Computed values

According to r2SCAN, static, by perturbation theory, PON (I212121) has a powder average of the second-order non-linear coefficient d at zero frequency of 2.07 pm/V and a maximum static SHG coefficient for parallel polarizations of 2.82 pm/V.
At the r2SCAN meta-GGA level, As2Na2TeZn3 (P63mc, #186) shows a minimum vertical gap E_g,dir of the model's initial r²SCAN bands of 0.83 eV.
At the r2SCAN+rVV10 level, GePbS3 (Cc, #9) shows a static relative permittivity of 14.5.
At the r2SCAN meta-GGA level, anti-Ruddlesden-Popper Sr4Sb2O (I4/mmm) shows an optical permittivity ε_opt of 7.16, a lowest optical phonon frequency ω_opt(Γ) of -32 cm^-1 and a highest Γ-point phonon frequency including LO–TO splitting of 338 cm^-1.